When monoclinic iron thorium bromide (FeThBr6) in C2/c is calculated with r2SCAN+U+rVV10, the hole mass (along a) is 5.9 m_e.
We ran r2SCAN+rVV10 on triclinic C10H7Br3N2O in P-1 and found that its hole mass (at 25° from a) is 5.1 m_e, its hole mass (at 13° from [011]) is 11 m_e and its hole mass (at 22° from the normal to the ac plane) is 20 m_e.